r²SCAN gives Ti5SiSb2 (space group I4/mcm, #140) a second-highest principal plasma energy divided by the highest of 0.58, a solar absorptance of a flat surface of 47 %, a light transmittance τv of a layer of thickness 10 nm under daylight illumination of 31 %, a Q_LSP (−ε′/ε″) at 532 nm of 0.00, a spectral reflectance at 532 nm of 43 % and a polarization contrast in reflectance at 532 nm of 6 points. r2SCAN+rVV10 predicts that HgHf3Te6 (space group R3m, #160) (remark: only rough, in a semimetal) has a second-highest principal plasma energy divided by the highest of 1. r²SCAN predicts that Mg5Cd2Ga (space group I4/mcm) has a second-highest principal plasma energy divided by the highest of 0.83, a solar absorptance of a flat surface of 13 %, a light transmittance τv of a layer of thickness 10 nm under daylight illumination of 20 %, a Q_LSP (−ε′/ε″) at 532 nm of 2.36, a spectral reflectance at 532 nm of 86 % and a polarization contrast in reflectance at 532 nm of 6 points. r²SCAN predicts that ZrAsSe (space group Immm) (remark: only rough, in a semimetal) has a second-highest principal plasma energy divided by the highest of 0.49. r²SCAN predicts that LiMg6Ga3 (space group P6_3mc, #186) has a second-highest principal plasma energy divided by the highest of 0.99, a solar absorptance of a flat surface of 24 %, a light transmittance τv of a layer of thickness 10 nm under daylight illumination of 15 %, a Q_LSP (−ε′/ε″) at 300 nm of 2.11, a spectral reflectance at 300 nm of 77 % and a polarization contrast in reflectance at 300 nm of 11 points. r²SCAN gives Li6GeSbS2 (space group I4/mmm, #139) a second-highest principal plasma energy divided by the highest of 1, a solar absorptance of a flat surface of 45 %, a light transmittance τv of a layer of thickness 10 nm under daylight illumination of 73 %, a Q_LSP (−ε′/ε″) at 633 nm of 0.87, a spectral reflectance at 633 nm of 55 % and a polarization contrast in reflectance at 633 nm of 53 points. r²SCAN predicts that hexagonal tungsten carbide (space group P-6m2, #187) has a second-highest principal plasma energy divided by the highest of 1, a solar absorptance of a flat surface of 57 %, a light transmittance τv of a layer of thickness 10 nm under daylight illumination of 27 %, a Q_LSP (−ε′/ε″) at 633 nm of 0.00, a spectral reflectance at 633 nm of 43 % and a polarization contrast in reflectance at 633 nm of 4 points. r²SCAN predicts that Y2NBr2 (space group P-3m1, #164) has a second-highest principal plasma energy divided by the highest of 1, a solar absorptance of a flat surface of 69 %, a light transmittance τv of a layer of thickness 200 nm under daylight illumination of 18 %, a Q_LSP (−ε′/ε″) at 555 nm of 0.00, a spectral reflectance at 555 nm of 13 % and a polarization contrast in reflectance at 555 nm of 19 points. r²SCAN predicts that Cu14ZnSi4 (space group I-42d, #122) has a second-highest principal plasma energy divided by the highest of 0.99, a solar absorptance of a flat surface of 34 %, a light transmittance τv of a layer of thickness 10 nm under daylight illumination of 23 %, a Q_LSP (−ε′/ε″) at 633 nm of 0.27, a spectral reflectance at 633 nm of 59 % and a polarization contrast in reflectance at 633 nm of 0 points. r²SCAN predicts that La3Ir (space group Pnma, #62) has a second-highest principal plasma energy divided by the highest of 0.98, a solar absorptance of a flat surface of 39 %, a light transmittance τv of a layer of thickness 10 nm under daylight illumination of 32 %, a Q_LSP (−ε′/ε″) at 633 nm of 0.45, a spectral reflectance at 633 nm of 61 % and a polarization contrast in reflectance at 633 nm of 5 points. r²SCAN predicts that LaSnF (space group P4/nmm) has a second-highest principal plasma energy divided by the highest of 1, a solar absorptance of a flat surface of 49 %, a light transmittance τv of a layer of thickness 10 nm under daylight illumination of 46 %, a Q_LSP (−ε′/ε″) at 633 nm of 0.00, a spectral reflectance at 633 nm of 42 % and a polarization contrast in reflectance at 633 nm of 8 points. r²SCAN gives LaIrAs (space group I4_1md, #109) a second-highest principal plasma energy divided by the highest of 1, a solar absorptance of a flat surface of 51 %, a light transmittance τv of a layer of thickness 10 nm under daylight illumination of 27 %, a Q_LSP (−ε′/ε″) at 633 nm of 0.00, a spectral reflectance at 633 nm of 49 % and a polarization contrast in reflectance at 633 nm of 4 points. r²SCAN predicts that Sr2AlRhO6 (space group P6_3mc, #186) (remark: only rough, in a semimetal) has a second-highest principal plasma energy divided by the highest of 1. r²SCAN gives ordered LiIn0.5Al0.5 (space group Pmma, #51) a second-highest principal plasma energy divided by the highest of 0.99, a solar absorptance of a flat surface of 41 %, a light transmittance τv of a layer of thickness 10 nm under daylight illumination of 10 %, a Q_LSP (−ε′/ε″) at 250 nm of 2.58, a spectral reflectance at 250 nm of 79 % and a polarization contrast in reflectance at 250 nm of 1 points. r²SCAN predicts that AlTi4Si2N8 (space group R-3m, #166) has a second-highest principal plasma energy divided by the highest of 1, a solar absorptance of a flat surface of 57 %, a light transmittance τv of a layer of thickness 200 nm under daylight illumination of 0.00 %, a Q_LSP (−ε′/ε″) at 555 nm of 0.00, a spectral reflectance at 555 nm of 32 % and a polarization contrast in reflectance at 555 nm of 20 points. r²SCAN gives LiMg2Ga4 (space group I4/mmm, #139) a second-highest principal plasma energy divided by the highest of 1, a solar absorptance of a flat surface of 16 %, a light transmittance τv of a layer of thickness 10 nm under daylight illumination of 15 %, a Q_LSP (−ε′/ε″) at 300 nm of 2.16, a spectral reflectance at 300 nm of 78 % and a polarization contrast in reflectance at 300 nm of 3 points. r²SCAN gives KTlPb (space group P4/nmm, #129) a second-highest principal plasma energy divided by the highest of 1, a solar absorptance of a flat surface of 48 %, a light transmittance τv of a layer of thickness 10 nm under daylight illumination of 30 %, a Q_LSP (−ε′/ε″) at 300 nm of 1.01, a spectral reflectance at 300 nm of 62 % and a polarization contrast in reflectance at 300 nm of 3 points. r²SCAN predicts that Li8AlN (space group P3m1) has a second-highest principal plasma energy divided by the highest of 1, a solar absorptance of a flat surface of 9 %, a light transmittance τv of a layer of thickness 10 nm under daylight illumination of 79 %, a Q_LSP (−ε′/ε″) at 800 nm of 7.18, a spectral reflectance at 800 nm of 93 % and a polarization contrast in reflectance at 800 nm of 5 points. r²SCAN predicts that Ca2CoH6 (space group Fm-3m, #225) has a second-highest principal plasma energy divided by the highest of 1, a solar absorptance of a flat surface of 71 %, a light transmittance τv of a layer of thickness 200 nm under daylight illumination of 11 %, a Q_LSP (−ε′/ε″) at 555 nm of 0.00 and a spectral reflectance at 555 nm of 10 %.